Simulation summary

At the RPBE//rev-vdW-DF2 level, the reaction Mo((CH3)3CN)2(N(CH3)2)2* → Mo((CH3)3CN)(N(CH3)2)2* + (CH3)3CN* on Mo(321) precovered with 5.4 CH3 per nm² (1.67 nm² cell) (remark: the layer rearranges into a higher form than its reference, and a lower one may exist; an adsorbed state may be short-lived; the barrier may be far too high, as the path may not begin at the reactant's lowest pose; the search may have missed a lower arrangement of the layer; no saddle was found on the path; the reactant is unbound in this method, so this means little) shows an energy of the highest point on the proposed path relative to the adsorbed reactant of 1.12 eV.